Q: What does rev-vdW-DF2//r²SCAN+rVV10 give for the reaction O(surface) + 2 HBr(g) → 2 Br(surface) + H2O(g) on rearranged, initially bare monoclinic HfO₂(001) surface in which 2.8 O atoms per nm² have each been replaced by 2 Br (1.05 nm² slab cell) (remark: not checked against measurements; a rebuilt layer, which a real surface needn't reach)?
A: The mean reaction energy (from zero up to this coverage) is -1.66 eV and the mean reaction energy (from 0.9 per nm² up to this coverage) is -1.11 eV.

Task: estimate the r²SCAN+rVV10 result for the reaction NH3(g) → N(surface) + 3/2 H2(g) on clean Al(111) surface after uptake of 1.2 N atoms/nm² (0.83 nm² slab cell) (remark: this method missed its lab check; a rebuilt layer, which a real surface needn't reach).
Answer: mean reaction energy (from zero up to this coverage) -0.42 eV

Task: estimate the HSE06//r²SCAN+rVV10 result for the reaction H(surface) + HF(g) → F(surface) + H2(g) on Si(111), with one H on each top Si atom, after replacing 7.8 H per nm² by F (1.15 nm² cell) (remark: r2SCAN+rVV10 missed its lab check on metals).
Answer: mean reaction energy (from zero up to this coverage) -0.77 eV and mean reaction energy (from 5.2 per nm² up to this coverage) -0.72 eV